At the r²SCAN level, rock salt lead(II) selenide (Fm-3m) (remark: without LO-TO splitting) shows a highest zone-center phonon of 29 cm⁻¹. When PbSe (Fm-3m) is measured, the zone-centre TO phonon is 44 cm⁻¹ (300 K). At the vdW-DF-C09 level, Ga3AlB2N6 (P3m1) (remark: doubtful: it includes the strain energy of another functional's geometry) shows a formation energy of -0.37 eV per atom. At the mBJ level, PbSrHf2O6 (lead strontium hafnium oxide) (P4/mmm) shows a computed smallest direct gap of 4.308 eV. According to r2SCAN+rVV10, Ga3PSb2 (Imm2) (-2.4% biaxial strain in the (010) plane) has a volume of 24.6 Å³ per atom.